cubic NbN(100) on top of cubic HfO$_2$(111) / r2SCAN+rVV10 (remark: this method failed a lab check: work of separation) / work of interfacial separation: 1.46 J m-2
rutile IrO$_2$(110) on top of tetragonal Sr$_2$TiO$_4$(001) / r2SCAN+rVV10 / shortest nearest-neighbour distance across the interface: 1.96 Å / interfacial dipole energy: 3.32 eV
Ba6SbP3 (I-42d) / r2SCAN+rVV10 / ΔH$_f$: -1.24 eV atom⁻¹
intermetallic Sr$_2$PdSn$_6$ (Cmce) / PBEsol / net magnetic moment μ: 0.00 Bohr magnetons per atom
hexagonal WS$_2$(0001) on top of trigonal SiO$_2$(10-10) / r2SCAN+rVV10 / interfacial dipole energy: -0.306 eV
hexagonal Mo$_2$GaC(0001) on top of monoclinic MnPS$_3$(001) / r2SCAN+rVV10 / shortest nearest-neighbour distance across the interface: 2.40 Å / interfacial dipole energy: -0.0620 eV
γ-Sr$_2$GeSe$_4$(100) on top of ferroelectric orthorhombic ZrO$_2$(110), lattice match 2 / r2SCAN+rVV10 / work of interfacial separation: 0.959 J m-2 / shortest nearest-neighbour distance across the interface: 2.40 Å / interfacial dipole energy: -0.450 eV
cubic SrMnO$_3$(100) on top of cubic SrTiO$_3$(100) / r2SCAN+rVV10 / work of interfacial separation: 3.38 J m-2 / shortest nearest-neighbour distance across the interface: 1.85 Å / interfacial dipole energy: 3.30 eV
hexagonal Hf$_2$S(0001) on top of cubic SrTe(100), lattice match 2 / r2SCAN+rVV10 / shortest nearest-neighbour distance across the interface: 2.95 Å / interfacial dipole energy: 2.01 eV
P42/mnm TaO2(100) on F-43m GaN(110) / r2SCAN+rVV10 (remark: this method failed a lab check: work of separation) / work of interfacial separation: 1.55 J m-2
cubic BAs(110) on top of rhombohedral Al$_2$O$_3$(01-12) / r2SCAN+rVV10 / work of interfacial separation: 1.12 J m-2 / shortest nearest-neighbour distance across the interface: 1.50 Å / interfacial dipole energy: 1.91 eV
Ibam SiS2(100) on P63/mmc SrIn2P2(0001) / r2SCAN+rVV10 / work of interfacial separation: 0.315 J m-2 / shortest nearest-neighbour distance across the interface: 2.81 Å / interfacial dipole energy: -0.589 eV